Computed values

Cd5ZnTe6 in R3, no. 146, S on the Te site (site 4 of 4), on 1 of 12 sublattice sites by PBEsol+D3 => calculated widest band gap in the vicinity of the Fermi level 0.898 eV, calculated HOMO-LUMO energy gap ΔE_HL 0.898 eV
(010) ordered Hf0.5ZrTi0.5N surface in Amm2, no. 38, film thickness 3.8 Å by GGA-PBEsol => surface energy γ 2.37 J m-2
ScRuNiSi2 in I-4m2, no. 119, neutral Si-on-Ni antisite defect, 25-atom simulation cell, with respect to the elemental phases by HSE (remark: doubtful: it includes the strain energy of another functional's geometry) => energy of formation 1.72 eV
(11-20) Rb2LiIrH6 surface in P-3m1, no. 164, film thickness 8.9 Å by HSEsol+SOC => ionisation energy 4.71 eV
Cu3AsSe4 in I-42m, Mo substituting for As, 1 in 4 by BEEF-vdW => electronic DOS in a window of about ±0.4 eV centered on the Fermi energy 0.446 states/eV per atom
α-BaZrP2O8 by r²SCAN50 => calculated widest band gap in the vicinity of the Fermi level 9.902 eV, calculated HOMO-LUMO energy gap ΔE_HL 9.902 eV
(110) TaRu3Al2 surface in P4/mmm, no. 123, film thickness 6.5 Å by mBEEF (remark: doubtful) => electronic DOS in a window of about ±0.2 eV centered on the Fermi energy 0.870 states/eV per atom
Fe4Co3Mn in Pmmm, no. 47 by r²SCAN => volume per atom 11.6 A^3/atom
Rb2CdSn in Cmcm, no. 63 by optB88-vdW => E_form -0.33 eV/atom
NdNi2Sb2 in P4/nmm, no. 129 by r²SCAN => volume per atom 19.9 A^3/atom
Sb2S3 in P-1, no. 2, nanosheet, 1-layer slab by SCAN => ionisation energy 5.75 eV
(100) Ta3TiC4 surface in I4/mmm, no. 139, film thickness 4.4 Å by PET-OMAD-S (machine-learned potential) => surface energy γ 1.89 J m-2